Simulation summary

DFT-r2SCAN run on SrVO3F [#6] finished: mass per unit volume = 3.78 g/cm3, cohesive energy of the solid = 5.77 eV/atom